DFT results

With DD-PBE0 on HSE06 geometries, we obtain for the V_In–V_O pair in bixbyite indium oxide (space group No. 206) (charge 0, spin 1/2, on the In site with 6 O at a mean 2.19 Å, about C1 symmetry, nucleus: In with 6 O at 2.11 to 2.22 Å, 4.66 Å from the atom with the most spin) (remark: this charge is never the stable one; the isotropic part lacks core polarization) an isotropic hyperfine coupling constant a_iso for ¹¹⁵In of -11.7 MHz and a b(¹¹⁵In) (A∥ = a + 2b) of 0.54 MHz. With r²SCAN on HSE06 geometries, we obtain for the point defect Zn_In in IGZO (InGaZnO4) (space group No. 10) (Ga and Zn ordered in rows, charge +1, spin 1, on the In site with 6 O at a mean 2.19 Å, about Cs symmetry, nucleus: In with 6 O at 2.16 to 2.23 Å, 3.86 Å from the atom with the most spin, mean of 2 alike) (remark: the isotropic part lacks core polarization) an isotropic hyperfine coupling constant a_iso for ¹¹⁵In of -20.7 MHz and a b(¹¹⁵In) (A∥ = a + 2b) of -0.36 MHz.